Calculated properties

TASK run on N_O defect near the interface between amorphous Al2O3 and the amorphous In3GaZn2O8 beneath it, interface 1, depth 0.2 Å into a-Al2O3, 3 aluminum neighbors (remark: one site in one model; the same calculation in HSE06 missed its lab check) finished: effective U for charge state 0 = -0.26 eV
r²SCAN run on In_As near the HfO2/InAs(001) interface with In termination of the InAs, distance into InAs from interface 1 of 8.2 Å, interface 1 being the upper (001) face of InAs with cation termination, against HfO2, neighbours 4 In (remark: one site in one model; not converged with the cell's size; the same calculation in HSE06 missed its lab check) finished: effective U for charge state +1 = 0.26 eV
HSE06 run on Ga vacancy near the HfO2/GaAs(110) interface, d = 5.0 Å from interface 2 into GaAs, bottom (110) face of GaAs facing HfO2, 4-fold As coordination (remark: one site in one model; the defect moves or rebonds away from this site; this method missed its lab check) finished: effective U for charge state +2 = -0.63 eV, effective U for charge state +1 = 1.23 eV
HISS run on O vacancy close to the Ge(111)/GeO2 interface, interface 1, depth 4.7 Å into a-GeO2, 2 germanium neighbors (remark: one site in one model; the same calculation in HSE06 missed its lab check) finished: effective U for charge state +1 = -1.44 eV